First-principles data

* GaN, Mn on the Ga site complexed with a F interstitial, charge +1, spin 1, about Cs symmetry, nucleus: F with 1 Mn at 1.85 Å and 2 Ga at 2.03 Å, part of the defect, 1.85 Å from the atom with the most spin: PBEsol on HSE06 geometries (remark: may be spin-contaminated) net unpaired spin inside the atomic Voronoi polyhedron 0.007 electrons
* the reaction cyclo[C(CH)CCCHCH(O)]* → cyclo[C(CH)CCCCH(O)]* + H* on Ir(100): rev-vdW-DF2 r(C···H) of the scissile bond in the transition structure 1.59 Å, abs(ν_imag) at the TS, rigid slab 895 cm⁻¹, net Bader charge of the adsorbate at the transition state -1.23 e, zero-point energy contribution to the forward activation barrier -0.16 eV
* α-quartz GeO2, Hf on the Ge site complexed with a H interstitial, charge 0, spin 1/2, about C1 symmetry, nucleus: O with 2 Ge at 1.73 to 1.80 Å, 1.8 Å from the atom with the most spin: hybrid DFT (HSE06) (remark: this charge is never the stable one) principal component of A(¹⁷O) with the smallest absolute value -70.8 MHz, intermediate-magnitude principal value of the ¹⁷O hyperfine tensor -71.7 MHz, largest-magnitude principal value of the ¹⁷O hyperfine tensor -144 MHz, core-polarisation term of the isotropic ¹⁷O HFCC 19.2 MHz
* elementary step Rh(acac)(CO)2* → Rh(CO)2* + acac* on Rh(211) predosed with Al to 5.6 per nm², 1.78 nm² cell, acac: acetylacetonate: optB88-vdW//rev-vdW-DF2 (remark: the same calculation in rev-vdW-DF2 missed its lab check on clean surfaces' barriers; the barrier may be too high, as the path starts above the reactants' lowest state; further bonds break past the saddle) transition-state level on the energy profile, with the gas-phase reactant as zero -3.91 eV
* Ru2Al3 (I4/mmm, no. 139), freestanding 0.22 nm thick membrane with (110) surface orientation, made, thickness of 1 atomic plane: DFT (r2SCAN) (remark: magnetic here, unlike the bulk, perhaps spuriously) maximum atomic magnetic moment 1.08 Bohr magnetons, minimum atomic magnetic moment m_min (negative when opposite to the largest moment) -1.08 Bohr magnetons, sum of local magnetic moments per 5-atom cell 0.00 Bohr magnetons
* rock salt ZnO with Li on 4.17% of the cation sites and Sc on 4.17% of the cation sites, stress-free, one quasi-random Zn44Li2Sc2O48 cell: DFT (LDA) (remark: the same calculation in r2SCAN+rVV10 missed its lab check) energy relative to the wurtzite phase 160.2 meV per formula unit
* Ir atom dissolved interstitially in amorphous Sc2O3, mean of per-cell minimum-energy sites: DFT (r2SCAN) (remark: not checked against measurements; a learned potential made the glass) ε(3+/2+) − E_v 1.75 eV, ε(2+/+) − E_v 1.83 eV, ε(+/-) − E_v 2.75 eV
* AlN(0001) with 3/4 ML of F (1 ML = one per top-layer Al atom), surface Al atom (bonded to 3 N, and to O of the adsorbate; 1.8 Å below the adsorbate-free surface's top heavy atom; one of 2 alike) beside intact adsorbed MoO2Cl2, adsorbed at an areal density of 1.00/nm²: r2SCAN ΔSCF on r2SCAN+rVV10 geometries (remark: its lab check passed, but had no case like this; the slab has an unscreened polarization field; the slab's own field lowers the top's lines by roughly 0.55 eV against the substrate's; a bond of the surface opens) Al 2p3/2 core-level shift with respect to the substrate line 0.18 eV, initial-state part of BE(Al 2p3/2) − BE(substrate Al 2p3/2) 0.06 eV
* the product complex of the gas-phase ligand exchange Pt(CH3)2F4 + Al(CH3)3 → Pt(CH3)3F3 + Al(CH3)2F, singlet: ωB97X-D3(BJ) Al–F distance (bond formed in the reaction) 1.80 Å, Mayer bond order for the aluminum–fluorine bond established in the course of the reaction 0.64
* a 4-atom Re cluster on monolayer WS2, lowest heaped or upright form: r2SCAN+rVV10 minimum intra-cluster Re-Re bond length 2.39 Å, nearest-neighbor distance to a surface S atom 2.21 Å, Σq_Bader over the cluster atoms 1.37 e, Hirshfeld net spin population N↑ − N↓ of the cluster 0.0 Bohr magnetons, adhesion energy relative to the free cluster frozen in its supported geometry (positive = bound) 6.44 eV
* diamond-cubic Ge (Fd-3m), Ta on Ge's site, charge +1, Ta relaxed off the site, like an interstitial beside a vacancy: hybrid DFT (HSE06) (remark: from a small supercell, whose images affect the defect strongly) Ta–Ge distance (5th to 6th nearest Ge among the neighbors of Ta and of its initial site) 2.66 Å, k_stretch(Ta–Ge) for the 5th–6th closest Ge to Ta among those adjacent to it or to its initial site 5.3 eV/Å², Ta–Ge distance (7th to 8th nearest Ge among the neighbors of Ta and of its initial site) 3.04 Å, k_stretch(Ta–Ge) for the 7th–8th closest Ge to Ta among those adjacent to it or to its initial site 1.6 eV/Å², 9th shortest Ta···Ge contact distance among Ge atoms adjacent to Ta or to its initial position 3.06 Å, Ta–Ge bond-stretching force constant (9th closest Ge atom among the neighbours of Ta and of its original site) 1.4 eV/Å²
* conversion of adsorbed Hf(NH)Cl and adsorbed hydrogen into adsorbed Hf(NH) and adsorbed HCl on Hf/N-terminated HfN(100): harmonic transition-state theory on rev-vdW-DF2 (remark: this method missed its lab check on barriers; freeing the products takes more than this barrier; the path's real top is probably higher; only an estimate, as no saddle converged; a reactant or product has no intact minimum) common logarithm of the rate constant of the forward reaction in s⁻¹ per site, at 200 °C and unit coverages -17.6, common logarithm of the rate constant of the forward reaction in s⁻¹ per site, at 300 °C and unit coverages -12.0, common logarithm of the rate constant of the forward reaction in s⁻¹ per site, at 400 °C and unit coverages -8.0
* the reaction Cu(CH3NC(CH3)NCH2)* → Cu* + CH3NC(CH3)NCH2* on Al/Cu-terminated η2-CuAl(001) (axes b < c < a): RPBE//rev-vdW-DF2 E_TS − E_IS, with the adsorbed reactant as initial state 0.51 eV
* monoclinic ZrO2, Nb on the Zr site complexed with Y on the Zr site, charge +1, spin 1/2, about C1 symmetry, nucleus: O with 2 Zr at 2.17 to 2.19 Å and 1 Y at 2.36 Å, with the most spin: r2SCAN on HSE06 geometries (remark: in a test radical the isotropic part was over 25% off the all-electron value) isotropic part of the ¹⁷O hyperfine tensor -80.0 MHz, ¹⁷O anisotropic HFCC A_aniso (A∥ = A_iso + 2A_aniso) -103 MHz
* product-side complex on the gas-phase ligand-exchange pathway from WOF4 + Ga(CH3)3 to WO(CH3)F3 + Ga(CH3)2F, spin singlet: PBE0-D3(BJ)//ωB97X-D3(BJ) (ωB97X-V for some structures) (remark: not checked against measurements) relative enthalpy ΔH at 298 K (isolated reactants taken as zero) -83.8 kJ mol⁻¹
* rutile TiO2 (P42/mnm), Hg on Ti's site, net spin 0 μB at charge 0 and 1 μB at charge -1, in a metastable form at charge 0: DD-r2SCAN (remark: one charge is never the lowest (negative U); depends on the cell's size; such values missed their lab check) luminescence band width at 0 K for capture of an electron by the defect with charge 0 0.61 eV
* the gas-phase ion-pair formation e⁻ + Ni(CO)2(NCMe) → Ni(CO)2⁻ + MeCN⁺ + e⁻, NCMe: acetonitrile: r2SCAN-D4//ωB97X-D3(BJ) (remark: not checked against measurements; the double hybrid and the other functionals disagree) 0 K thermochemical limit for the reaction 12.19 eV
* short-circuited TaC(111)/Zn0.67Mg0.33O(0001)/TaC(111) capacitor with a wurtzite film and C-terminated electrodes, 8 cation planes in the film, cation-ordered with zigzag chains of the minority species, lattice mismatch taken up by straining the rock-salt TaC, sharp-interface monodomain model: r2SCAN+rVV10 (remark: not checked against measurements) out-of-plane strain at the film centre with respect to bulk constrained to the same in-plane lattice 0.6 %, average out-of-plane polar displacement of cations relative to anions in the bulk 0.61 Å
* Ti at the coincidence boundary between Ir (111) and hexagonal wurtzite AlN (000-1) terminated by N, one solute per 0.77 nm² of interface, lattice-matched at 4:3 surface cells with a 30° twist, mismatch strain of 1% and 1% taken up by AlN: DFT (r2SCAN) (remark: this method missed its lab check; an idealized interface, with no sites tried inside the AlN; the fracture surfaces are metastable) solute-induced change in the work of separation per solute atom in the Rice-Wang model, solute on the Ir side after fracture (negative = embrittling) -1.52 eV, change in ideal work of separation per area, solute remaining on the Ir surface -0.32 J/m²
* rock salt AlN with Ga on 4.17% of the cation sites and Gd on 4.17% of the cation sites, stress-free, one quasi-random Al44Ga2Gd2N48 cell: r2SCAN+rVV10 N effective coordination number 5.8, average bond distance of N to its bonded neighbors 2.040 Å
* MoP (P-6m2, no. 187), boron trapped by the molybdenum vacancy, B coordination: 3 P + 3 Mo, vacancy E_f included, B ref.: B2H6 with H2 evolved, Mo ref.: pure element: r2SCAN+rVV10 on rescaled r2SCAN geometries (remark: not checked against measurements) dissolution energy neglecting zero-point vibrations 4.07 eV, ZPE-corrected solution energy (ZPE from r2SCAN) 3.72 eV
* Cu(100), with half a layer of Cl in fourfold hollows (c(2×2)), recoil ejection of CuCl from the surface, outward-normal kick to the whole CuCl group incl. shared ligands, 8 Cu-Cu, 1 Cu-Cl and 3 Cl-Cu bonds to the surface, Cu 1.66 Å below the highest atom, 1.01 nm² cell, 0 K: r2SCAN molecular dynamics (remark: not checked against measurements) est. post-escape outward K.E. of CuCl (recoil energy 6.222 eV) 0.22 eV, est. post-escape outward K.E. of CuCl (recoil energy 6.273 eV) 0.37 eV, est. post-escape outward K.E. of CuCl (recoil energy 6.669 eV) 1.18 eV
* Si, substitutional As atom complexed with a substitutional Pt atom, lowest formation energy configuration for each q: hybrid DFT (HSE06) defect relaxation volume in charge state +1 at E_F = E_VBM 0.1 Å³, V_rel (q = +1, E_F = CBM) -2.8 Å³, linear strain dependence of the formation energy under in-plane biaxial tension on (001), defect charge +1, Fermi level pinned at the valence band edge 0 meV/%, minimum ∂E_form/∂ε over orientations, uniaxial tension along [110] with lateral relaxation, charge state +1, Fermi level at E_v -64 meV/%, upper limit over orientations of the formation energy vs. tensile strain slope, uniaxial stress along [110], charge +1, Fermi energy at the valence band edge 64 meV/%
* bare Ni(111), ordered monolayer of the amine C6H7N (R-NH2 → RNH2*, R = phenyl), 4.81 molecules per nm², 2 per cell: BEEF-vdW on rev-vdW-DF2 geometries (remark: this kind of calculation missed its lab check; such changes were mostly too negative) work function shift ΔΦ on coating -2.60 eV
* clean W(110) surface, Cl atom (bonded to Si; one of 2 alike) of intact adsorbed Si2Cl6, adsorbed at an areal density of 0.88/nm²: r2SCAN ΔSCF on r2SCAN+rVV10 geometries (remark: its lab check passed, but had no case like this; at best metastable, as a reacted form is lower; a charge-transfer final state, so the main line may lie higher) binding energy of the Cl 2p3/2 photoemission line (zero at the Fermi level, calibrated using one measured line) 200.66 eV
* gaseous S(NEt2)2⁺, doublet, cation of: bis(diethylamido)sulfur: ωB97X-D3(BJ) Hirshfeld charge q(S) 0.32 e, least positive Hirshfeld charge on one diethylamido ligand 0.25 e, most positive Hirshfeld charge on one diethylamido ligand 0.43 e, Hirshfeld spin density on S 0.39, lowest Hirshfeld spin population on one diethylamido ligand 0.07, highest Hirshfeld spin population on one diethylamido ligand 0.53
* a-Ga-Zn-O (cation ratio Ga:Zn = 5:1), O atom (neighbours Ga at 1.79 Å (which has 3 O), Ga at 2.02 Å (5 O), Ga at 2.16 Å (5 O); 3.0 Å from the defect) at an O vacancy (charge +1; the missing O was bonded to 3 Ga; nearest metals Ga at 1.5 Å, Ga at 1.7 Å, Ga at 3.0 Å, Ga at 3.2 Å and Ga at 3.6 Å): DFT (r2SCAN) (remark: a learned potential made the glass; this form is never the stable one in HSE06) local s spin magnetization inside the PAW sphere 0.003 electrons, n_p↑ − n_p↓ within the atomic PAW sphere 0.074 electrons
* amorphous InGaZnO_x (In/Ga/Zn molar ratio 1/1/4), O atom (bonded to 3 In and 1 Zn; 3.25 Å from the defect) at an O vacancy with one H 3.0 Å away (charge -1; as H on metal; the missing O was bonded to 1 In and 2 Zn; the metals nearest to the vacant site are In at 1.5 Å, Zn at 1.7 Å, Zn at 2.6 Å, Ga at 3.1 Å and Zn at 3.1 Å): DFT (r2SCAN) (remark: not checked against measurements; a learned potential made the glass; metals trap two of the electrons, and in HSE06 such forms are almost never as stable as charge +1; without the cell's charged background, about 0.2 eV higher per unit of positive charge; with the core hole its sign may differ) O 1s binding energy shift in the initial-state approximation, relative to the O mean in the pristine film -0.27 eV, O 1s BE shift (initial state only, same atom, defective minus pristine) -0.33 eV
* Al3O3N with an amorphous structure, one triplet O2 molecule, most stable site in a single supercell, center 1.72 Å from the nearest unperturbed host atom, shortest guest–host distance d(O–Al) = 1.98 Å: r2SCAN+rVV10 (remark: not checked against measurements; a learned potential made the glass; bonds of the glass change; the search can miss sites where the gas takes an electron or reacts; the gas is partly an ion, which semilocal DFT favours; some of the gas's spin passes to the glass) dissolution energy (referenced to the free gas, negative if favorable) 1.76 eV, vibrational zero-point contribution to the solution energy E_sol 0.06 eV
* hydroxylated (0001) surface of α-Al2O3 at a bridging OH coverage of 15.3 nm⁻², band of the Si-O stretch of O bonded to two Al and Si (one mode per cell) at the reacting site after the step O-H* + SiMe2(NMe2)2 → O-SiMe2(NMe2)* + HNMe2, 1.4 nm² surface cell: DFT-PBEsol (remark: such values missed their lab check in r2SCAN+rVV10; the product may have lower forms) harmonic frequency ω 896 cm⁻¹
* cubic diamond (C), substitutional Y atom, charge +2, spin 3/2, about C3v symmetry, nucleus: Y with 12 C at 2.00 to 2.61 Å, part of the defect, 2.0 Å from the atom with the most spin: PBEsol on HSE06 geometries (remark: hardly checked against measurements for such a metal; the ground state is unsure; the orbital term is left out, and may be large; the isotropic part lacks core polarization) ⁸⁹Y isotropic hyperfine coupling constant -196 MHz, anisotropic ⁸⁹Y hyperfine parameter b (A∥ = a + 2b) 3.03 MHz
* glassy Ga2O3, O atom (neighbours Ga at 1.88 Å (which has 5 O), Ga at 1.89 Å (4 O), Ga at 1.95 Å (4 O); 2.91 Å from the defect) at an O vacancy (charge 0; the missing O was bonded to 3 Ga; nearest metals Ga at 2.1 Å, Ga at 2.1 Å, Ga at 2.3 Å, Ga at 3.0 Å and Ga at 3.2 Å), broadened by 1 eV, energy scale aligned to the experimental peak of ZnO: r2SCAN with a full core hole (remark: such values missed their lab check; a learned potential made the glass) leading-edge position of the O K-edge XAS at σ_abs = 0.25 Mb 533.29 eV, O K-edge XAS centroid (528–548 eV) 538.50 eV, O K-edge XAS peak position (1st of 2 peaks) 535.7 eV, energy of the 2nd of 2 maxima in the oxygen K-edge X-ray absorption spectrum 543.1 eV